| Crystal | Symmetry | Method | Result |
|---|---|---|---|
| tetragonal In2AlP3 | I-4m2 | r²SCAN | dimensionless Fröhlich coupling strength for electrons 0.180; polaron binding energy E_pol (electron) 8.2 meV; electron polaron effective mass 0.15 m₀; hole Fröhlich parameter α_h 0.309; hole polaron binding energy 14 meV; effective mass of the hole polaron 0.45 m₀ |
| CuMg2GaSe4 | I-42m | r²SCAN | dimensionless Fröhlich coupling strength for electrons 0.370; polaron binding energy E_pol (electron) 13 meV; electron polaron effective mass 0.18 m₀; hole Fröhlich parameter α_h 0.984; hole polaron binding energy 36 meV; average energy of the polar longitudinal-optic modes 36 meV |